First-principles data

| formula | case | method | remark | result |
|---|---|---|---|---|
| Ga$_2$O$_3$ with an amorphous structure | Ga atom (bonded to 4 O; 3.27 Å from the defect) at an O vacancy holding one H (charge +1; as H on metal; the missing O was bonded to 3 Ga; nearest metals Ga at 1.8 Å, Ga at 2.1 Å, Ga at 2.4 Å, Ga at 3.2 Å and Ga at 3.5 Å) | HSE06 on r²SCAN geometries | such values missed their lab check; a learned potential made the glass; the sign means little, as η is near 1 | quadrupole coupling C_Q of ⁷¹Ga -18.9 MHz |
| amorphous InGaO_x (In/Ga = 1/5) | Ga atom (bonded to 5 O; 3.16 Å from the defect) at an O vacancy holding one H (charge +1; as H on metal; the missing O was bonded to 3 Ga; nearest metals Ga at 1.5 Å, Ga at 1.9 Å, Ga at 3.4 Å, Ga at 3.6 Å and Ga at 3.6 Å) | LAK on r²SCAN geometries | such values missed their lab check; a learned potential made the glass; includes a lasting rearrangement of the glass; the sign means little, as η is near 1 | quadrupole coupling C_Q of ⁷¹Ga -15.2 MHz |
| amorphous GaZnO_x (Ga/Zn = 2/1) | Ga atom (bonded to 3 O; to 4 O without the defect; 1.51 Å from the defect) at an O vacancy (charge 0; the missing O was bonded to 2 Ga and 1 Zn; nearest metals Ga at 1.5 Å, Ga at 1.6 Å, Zn at 1.6 Å, Zn at 3.7 Å and Ga at 3.8 Å) | HSE06 on r²SCAN geometries | such values missed their lab check; a learned potential made the glass; the sign means little, as η is near 1 | quadrupole coupling C_Q of ⁷¹Ga 5.4 MHz |
| amorphous In-Ga-Zn oxide (In:Ga:Zn = 1:3:2) | Ga atom (bonded to 4 O; 3.94 Å from the defect) at an O vacancy holding one H (charge +1; as H on metal; the missing O was bonded to 2 In and 1 Ga; nearest metals In at 1.9 Å, In at 2.1 Å, Ga at 2.8 Å, Zn at 3.3 Å and Ga at 3.4 Å) | DFT-r2SCAN | such values missed their lab check; a learned potential made the glass | quadrupole coupling C_Q of ⁷¹Ga 16.7 MHz; field-gradient asymmetry η 0.81 |